Calculated properties

LaIn, (110)-oriented film, ≈14 Å thick, In → Cd substitution at the outermost In sites by r2SCAN => work function 3.06 eV
SnAt2, sheet by HISS => ionization potential 6.16 eV
SrWO4(110) [Cmc21, No. 36], 11.2 Å thick by PET-OMat-S (machine-learned potential) => surface energy 0.66 J/m²
Rh4PtGa5(101) [P4/mmm, No. 123], 8.6 Å thick by r2SCAN => density of states within about 0.2 eV of the Fermi level 0.390 states/eV per atom
kieserite-type H2NiSeO5 by r2SCAN => largest spin moment on one atom 1.702 μB, median energy of the optical transitions 9.837 eV
Cu2ZnSnSe3Te [Cm, No. 8], point defect Mg_Zn, sublattice concentration 1/4 by HSE06 (remark: doubtful: it includes the strain energy of another functional's geometry) => substitution energy -0.97 eV
Ni3Cu2Ga [P-3m1], (11-20) surface, 7.9 Å film by PBEsol => computed band gap 0.00 eV
Ag2AlTe3 [Cc], (010) surface, 19.9 Å film by HISS => computed band gap 0.00 eV
Ni [Fm-3m], W substituting for Ni, 1 in 27 by PBEsol (remark: doubtful) => density of states within about 0.4 eV of the Fermi level 1.454 states/eV per atom, net spin moment of the cell 11.82 μB
hcp Co [P63/mmc, No. 194] by PBEsol+DMFT => largest lasting moment of a d shell in the paramagnet 0.680 μB, largest instantaneous moment of a d shell 1.598 μB
Ba3YHf2O9 [P-3m1, No. 164] by LDA => density of states within about 0.4 eV of the Fermi level 0.666 states/eV per atom
Ca2HfTaN4 [P2/m, No. 10] by optB88-vdW => density of states within about 0.4 eV of the Fermi level 0.202 states/eV per atom